PBEsol on HSE06 geometries predicts that Te on Si's site in diamond cubic Si (Fd-3m) (charge +1, spin 1/2, about Td symmetry, nucleus: Si with 3 Si at 2.34 Å and 1 Te at 2.65 Å, with the most spin, mean of 4 alike) (remark: probably depends on the cell's size; sensitive to the k-mesh; the isotropic part lacks core polarization) has an isotropic HFCC of ²⁹Si of -7.47 MHz and an anisotropic part b of the silicon-29 hyperfine interaction (where A∥ = a + 2b) of -7.78 MHz. HSE06 predicts that a vacancy–chlorine defect pair (V_Si–Cl_C) in 4H-SiC (P6_3mc) (4H polytype, charge +1, spin 1, on the hexagonal site of Si and the quasi-cubic site of C, about Cs symmetry, nucleus: Si with 4 C at 1.83 to 1.91 Å, 3.18 Å from the atom with the most spin, mean of 2 alike) (remark: the isotropic part lacks core polarization) has an isotropic HFCC of ²⁹Si of 10.2 MHz and an anisotropic part b of the silicon-29 hyperfine interaction (where A∥ = a + 2b) of -0.22 MHz.